We ran ωB97X-D3(BJ) on the insertion reaction RhCl3 + SiHCl → Rh(SiHCl2)Cl2 in the gas phase (remark: a ground state's spin is unsure) and found that its molar entropy of the transition structure for elementary step 2 of 2 on the singlet PES relative to the separated reactants (298 K, 1 bar) is -180.8 J/(mol K) and its ΔZPE‡ relative to separated reactants (singlet path, step 2 of 2) is 11.6 kJ mol⁻¹.